Calculated properties

formula & space group & case & method & remark & result \\
\hline
a-Ga-Zn-O (cation ratio Ga:Zn = 1:1) & - & O atom (of a hydroxyl; neighbours Zn at 1.91 Å (which has 4 O), Zn at 1.99 Å (3 O); H at 0.969 Å; 0.97 Å from the defect) at interstitial H (charge -1; as a hydroxyl; nearest metals Zn at 2.5 Å, Zn at 2.6 Å, Zn at 3.0 Å, Ga at 3.0 Å and Zn at 3.2 Å) & LAK ΔSCF on r2SCAN geometries & a learned potential made the glass; metals trap two of the electrons; without the cell's charged background, about 0.2 eV higher per unit of positive charge & O 1s core-level shift (CLS) from the mean O binding energy in the pristine film 1.13 eV \\
HfO2/SiO2 on Si(001) & - & O atom (bonded to 1 Si at 1.62 Å and 1 Al at 1.70 Å with an angle of 136°; bonded to the added Al; at the Si/SiO2 interface at the channel's upper face) at a Si dangling bond (backed by two Si and one O) with Al in place of the Si (charge 0; 0.7 Å into the Si from the Si/SiO2 interface at the channel's upper face) in a stack & r2SCAN ΔSCF on HSE06 geometries & atoms' shifts narrowly missed their lab check; one small model of the interface & ΔEB(O 1s) relative to the average inside the defect-free amorphous SiO2 on the upper channel surface -1.63 eV \\
hydroxylated monoclinic HfO2(-111), with 2.3 terminal OH and 2.3 bridging OH per nm² & - & O atom (bonded to H and Si, and to Hf of the surface; donating an H bond to O) of intact adsorbed SiMe3(OH), coverage 0.76 per nm² & HSE06 ΔSCF on r2SCAN+rVV10 geometries & not checked against measurements & core-level O 1s binding-energy shift (relative to O bonded to H and Si in gaseous SiMe3(OH)) -0.97 eV \\
a-In-Ga-O (cation ratio In:Ga = 3:1) & - & O atom (of a hydroxyl; neighbours Ga at 2.24 Å (which has 6 O), In at 2.26 Å (5 O), In at 2.28 Å (6 O); H at 0.969 Å; 0.97 Å from the defect) at interstitial H (charge -1; as a hydroxyl; nearest metals Ga at 2.4 Å, In at 2.6 Å, In at 2.7 Å, In at 2.8 Å and In at 2.9 Å) & LAK ΔSCF on r2SCAN geometries & a learned potential made the glass; metals trap two of the electrons, and in HSE06 such forms are almost never as stable as charge +1; includes a lasting rearrangement of the glass; without the cell's charged background, about 0.2 eV higher per unit of positive charge & O 1s core-level shift (CLS) from the mean O binding energy in the pristine film 1.62 eV \\
a-In-Zn-O (cation ratio In:Zn = 1:5) & - & O atom (of those within 4 Å) whose 1s level changes most at an O vacancy holding one H (charge +1) & LAK ΔSCF on r2SCAN geometries & not checked against measurements; a learned potential made the glass; without the cell's charged background, about 0.2 eV higher per unit of positive charge; some sites include a lasting rearrangement of the glass & ΔEB(O 1s) relative to the O average in the defect-free film (mean of 19 sites) 0.09 eV; lowest of 19 site-resolved oxygen 1s binding-energy shifts, with the oxygen mean in the defect-free film taken as zero -0.84 eV; O 1s chemical shift with respect to the average O 1s binding energy in the defect-free film, highest of 19 sites 0.63 eV; average O 1s BE shift for the 4 sites with 2 In and 2 Zn nearest neighbors (vs. the O mean in the defect-free film) 0.08 eV; average O 1s BE shift for the 5 sites with 1 In and 3 Zn nearest neighbors (vs. the O mean in the defect-free film) 0.10 eV; mean O 1s core-level binding-energy shift over the 5 sites bonded to 4 Zn (relative to the O mean in the defect-free film) 0.31 eV \\
amorphous Al2O3 on amorphous InGa3Zn2O8 & - & O atom (bonded to 2 Ga at 1.79 to 1.93 Å and 1 In at 2.15 Å; 4.6 Å from the defect's centre; 4.6 Å into the amorphous InGa3Zn2O8 from the interface) at an O vacancy (charge 0; 6.5 Å into the amorphous InGa3Zn2O8 from the interface) in a stack & HSE06 ΔSCF & atoms' shifts narrowly missed their lab check; one small model of the interface; not converged with the cell's size & O 1s BE shift vs. the same atom without the defect -0.16 eV \\
fluorine-passivated Si(100)-2×1 surface with a single F on every dimer atom & - & O atom (in CO2; bonded to C) of reacted CO2 (inserted into a surface Si-Si bond), coverage 0.85 × 10¹⁴ cm⁻² & r2SCAN ΔSCF on r2SCAN+rVV10 geometries & not checked against measurements; other products may be lower; less sure, as electrons probably drifted into a level that the hole pulls down & O 1s binding energy shift relative to O bonded to C in gas-phase CO2 -4.21 eV; screening contribution to the O 1s binding energy shift with respect to O bound to C in gaseous CO2 -3.41 eV \\
a-InGaZnO (In:Ga:Zn = 1:4:1) & - & O atom (neighbours Ga at 1.96 Å (which has 4 O), Ga at 1.96 Å (4 O), In at 2.19 Å (5 O), Zn at 2.21 Å (5 O); 3.25 Å from the defect) at interstitial H (charge -1; as H on metal; nearest metals In at 1.8 Å, In at 3.0 Å, Ga at 3.1 Å, Ga at 3.2 Å and Ga at 3.2 Å) & LAK ΔSCF on r2SCAN geometries & not checked against measurements; a learned potential made the glass; usually not the lowest form at this charge; includes a lasting rearrangement of the glass; without the cell's charged background, about 0.2 eV higher per unit of positive charge & O 1s core-level shift (CLS) from the mean O binding energy in the pristine film 0.17 eV \\
HfO2/SiO2 gate stack on Si0.5Ge0.5(001) biaxially strained to Si & - & O atom (bonded to 2 Si at 1.61 to 1.70 Å with an angle of 161°; 1.7 Å from the defect's centre; at the Si0.5Ge0.5/SiO2 interface at the channel's lower face) at a Si dangling bond (backed by one Ge, one O and one Si) (charge -1; at the Si0.5Ge0.5/SiO2 interface at the channel's lower face) in a stack & r2SCAN ΔSCF on HSE06 geometries & atoms' shifts narrowly missed their lab check; one small model of the interface; the alloy is an ordered stand-in & O 1s BE shift vs. the same atom without the defect -0.97 eV \\
4H-SiC(1-100) with an overlayer of SiO2 & - & O atom (bonded to 2 Si at 1.64 Å with an angle of 137°; 3.6 Å from the defect's centre; 4.7 Å into the amorphous SiO2 from the other interface) at interstitial C (charge 0; 5.7 Å into the amorphous SiO2 from the interface) in a stack & r2SCAN ΔSCF on HSE06 geometries & atoms' shifts narrowly missed their lab check; one small model of the interface & O 1s chemical shift from the average binding energy in the bulk-like region of the amorphous SiO2 in the absence of the defect 0.12 eV \\
(111)Si/SiO2 structure & - & O atom (bonded to 2 Si at 1.64 to 1.66 Å with an angle of 137°; 1.7 Å from the defect's centre; 1.9 Å into the amorphous SiO2 from the interface) at a Si dangling bond (backed by two O and one Si) (charge 0; spin moment 1 μB; 1.4 Å into the amorphous SiO2 from the interface) in a stack & HSE06 ΔSCF & atoms' shifts narrowly missed their lab check; one small model of the interface; the mean of any spin-split line & O 1s chemical shift from the average binding energy in the bulk-like region of the amorphous SiO2 in the absence of the defect -0.84 eV \\
Al2O3/GaN(0001) stack & - & O atom (bonded to 3 Al at 1.84 to 1.95 Å; 2.7 Å from the defect's centre; 3.2 Å into the amorphous Al2O3 from the interface at the Ga face (0001) of GaN) at an O vacancy (charge +2; 1.1 Å into the amorphous Al2O3 from the interface at the Ga face (0001) of GaN) in a stack & HSE06 ΔSCF & atoms' shifts narrowly missed their lab check; one small model of the interface; the glass has partly ordered; includes a wider rearrangement of the stack & O 1s BE shift vs. the same atom without the defect 0.74 eV \\
a-In-Zn-O (cation ratio In:Zn = 2:1) & - & O atom (neighbours Zn at 1.97 Å (which has 4 O), In at 2.15 Å (4 O), In at 2.22 Å (6 O), In at 2.34 Å (6 O); 2.69 Å from the defect) at an O vacancy (charge +2; the missing O was bonded to 3 In; nearest metals In at 2.0 Å, In at 2.5 Å, In at 3.4 Å, In at 3.5 Å and In at 3.7 Å) & r2SCAN ΔSCF & not checked against measurements; a learned potential made the glass; without the cell's charged background, about 0.2 eV higher per unit of positive charge & O 1s core-level shift (CLS) from the mean O binding energy in the pristine film 0.33 eV \\
hydroxylated hexagonal La2O3(0001), with 10.0 OH per nm² & - & O atom (in CH4AlO; bonded to H and Al, and to La of the surface; accepting 2 H bonds from O) of the adsorbed product of the step O-AlMe2* + H2O → O-AlMe(OH)* + CH4 (earlier: AlMe3 monomer binds at O-H and loses Me as CH4), coverage 0.83 per nm² & HSE06 ΔSCF on r2SCAN+rVV10 geometries & its lab check passed, but had no case like this; one of several forms of this termination; the surface is metastable, as it has a lower form; the substrate's O line converged slowly; the product may have lower forms; a little less sure, as it converged slowly & O 1s CLS relative to the substrate component 3.87 eV \\
clean GaAs(110) & - & O atom (bonded to 3 Ga of the surface) of reacted N2O (split into N2 (with no bond to the surface) and O (on Ga)), coverage 0.74 × 10¹⁴ cm⁻² & r2SCAN ΔSCF on r2SCAN+rVV10 geometries & not checked against measurements; other products may be lower & O 1s binding energy shift relative to O bonded to N in gas-phase N2O -6.72 eV; initial-state contribution to the O 1s core-level shift relative to O bonded to N in gas-phase N2O -2.28 eV; screening contribution to the O 1s binding energy shift with respect to O bound to N in gaseous N2O -4.44 eV \\
cubic InP & #216 & O–Be defect pair (O_{P}–Be_{In}), charge +2, atom: O with 1 Be at 1.50 Å and 1 P at 1.61 Å, part of the defect & PBEsol ΔSCF on r2SCAN geometries & such values missed their lab check; one k-point can split like atoms by about 0.3 eV & O 1s BE shift referenced to the oxygen-on-phosphorus defect with charge +1 0.79 eV \\